DFT results

According to r²SCAN+rVV10, RuO4 adsorbed on a full inhibitor layer of 1-octanethiol (bound by OctSH → C8H17S* + ½ H2; 5.7 per nm²), less one molecule per cell, on bare Ru(0001) surface (1.57 nm² periodic slab model) (remark: not checked against measurements; the reference layer relaxed to a lower form) has a molecular adsorption energy (negative if bound) of -4.20 eV.
According to HSE06-D3(BJ)//r²SCAN+rVV10, the reaction N-H* + Hf(NMe2)4 → N-Hf(NMe2)3* + HNMe2 (Hf(NMe2)4 = tetrakis(dimethylamido)hafnium) at a full inhibitor layer of phenol (bound by phenol → C6H5O* + H*; 1.7 per nm²), less one molecule per cell, on amorphous Si3N4 film surface with NH2 and NH site densities of 4.3 and 4.3 nm⁻², respectively (1.16 nm² periodic slab model) (remark: not checked against measurements; its edge-sharing tetrahedra may be unusually reactive; one patch of a glass that a learned potential made; the slab has a lower form) has a transition-state energy (relative to the separated reactants) of -0.81 eV, an activation barrier (from the adsorbed state) of 0.42 eV, a shift of the transition-state energy by the inhibitor (inhibited less uninhibited surface, each at its best site) of 0.12 eV, a reaction energy (from the separated reactants to the adsorbed products) of -1.44 eV and a reaction energy (from the separated reactants to the separated products) of -1.32 eV.